Computed values

crystal & symmetry & system & functional & result \\
\hline
ScPtGaAl(010) & Cmc2$_{1}$ & t$_{film}$ = 9.7 Å & r²SCAN & DOS within ~0.2 eV of E$_{F}$ 0.530 states/eV per atom \\
NbW & Cmmm & - & LDA+SOC & DOS within ~0.2 eV of E$_{F}$ 0.608 states/eV per atom; mean Fermi velocity ⟨v$_{F}$⟩ 7.539 10⁵ m/s \\
MgZrCo & Cmcm & - & rVV10 & DOS within ~0.2 eV of E$_{F}$ 0.686 states/eV per atom \\
HfTi$_{2}$Al$_{4}$(101) & I4/mmm & t$_{film}$ = 12.4 Å & HISS & DOS within ~0.2 eV of E$_{F}$ 0.492 states/eV per atom \\
MnGaGe(001) & I4/mmm & t$_{film}$ = 23.0 Å & r²SCAN & DOS within ~0.2 eV of E$_{F}$ 0.464 states/eV per atom; electron spin polarization in an energy window around E$_{F}$ -17.63 %; largest local magnetic moment (spin contribution) 3.588 Bohr magnetons \\
MgNbCo2 & Fm-3m & (110) surface, 4.2 Å film & rVV10+SOC & DOS within ~0.2 eV of E$_{F}$ 0.998 states/eV per atom; largest local magnetic moment (spin contribution) 0.000 Bohr magnetons \\
Zr$_{4}$TiC$_{5}$(110) & I4/mmm & t$_{film}$ = 4.6 Å & GGA-PBEsol & DOS within ~0.2 eV of E$_{F}$ 0.144 states/eV per atom \\
Hf$_{4}$Se & - & film with its surfaces parallel to the (100) planes, ~8 Å thick, outermost Hf replaced by Zr & N12 & DOS within ~0.2 eV of E$_{F}$ 1.193 states/eV per atom \\